Simulation summary

KTlI₂ in R3m, +3% uniaxial strain along [11-20] by DFT (PBEsol) → lowest optical phonon frequency at Γ (imaginary shown as negative) 41.63 cm-1, mean electronic dielectric constant ε_∞ 4.122, direction-averaged n(0) 2.030
Y₃InN in Pm-3m, +2.25% biaxial strain in the (001) plane, other dimensions held by PET-OMat-S (machine-learned potential) → lowest optical phonon frequency at Γ (imaginary shown as negative) 98.68 cm-1